Simulation summary

* CrSnF7 (space group P-1): r²SCAN+U+rVV10 volume 11.7 Å³ per atom